Simulation summary

Crystal; Space group; Case; Method; Remark; Result; lab value
Ta3Ga2; P4/mbm; -; PET-OMat-S (machine-learned potential); -; V/N 16.7 Å³/atom; -
wurtzite BeO; P63mc; +0.5% biaxial strain in the (0001) plane; GW (G0W0 from PBEsol); -; calculated minimum direct band gap 10.25 eV; unstrained BeO (P63mc): band gap = 10.6 eV
Mn2Hf2Ti2Si5; #72; -; DFT (PBE); -; heat of formation -0.59 eV atom⁻¹; -
MoSe2; -; sheet; LAK; -; ionization energy 5.56 eV; -
scheelite HfGeO4; -; +2.25% uniaxial strain along [110]; DFT (PBE); without LO-TO splitting; highest optical phonon frequency at Γ 740 cm⁻¹; -
ordered Cd0.5Hg0.5S; #156; -; PET-MAD-S 1.6 (machine-learned potential); -; lowest optical-branch frequency at the BZ center (negative for an imaginary mode) 29.48 cm⁻¹; -
BaSrZr2O6; P4/mmm; +3.6% biaxial strain in the (001) plane; PBE0@PBE; -; calculated VBM–CBM gap 5.55 eV; -
TiSiS4; P2; -; HSE06 hybrid DFT; -; calculated VBM–CBM gap 1.84 eV; -